DFT results

| compound | space group | theory | near-Fermi-level density of states (DOS, window half-width ≈ 0.4 eV) [states/eV per atom] | DOS spin polarization near EF [%] | largest local spin magnetic moment μ_spin [μ_B] |
|---|---|---|---|---|---|
| Fe5Co3B8 | Pm | vdW-DF-C09 | 0.693 | -51.60 | 1.469 |